DFT results

tetragonal K2MnV2O7 (potassium manganese vanadium oxide) (P4_2/mnm) by r²SCAN+rVV10 -> shear modulus 16 GPa, Young's modulus 42 GPa